{"formula": "RuAl(110) (clean surface)", "case": "surface Ru atom (bonded to 6 Al and 4 Ru, and to C and Al of the adsorbate; 0.2 Å above the adsorbate-free surface's top heavy atom) beside intact adsorbed AlMe2Cl, areal coverage of 1.00 per square nanometer", "xc": "PBEsol ΔSCF on r²SCAN+rVV10 geometries", "remark": "its lab check passed, but had no case like this; at best metastable, as a reacted form is lower", "Ru 3d5/2 binding energy shift relative to the substrate peak [eV]": 0.23}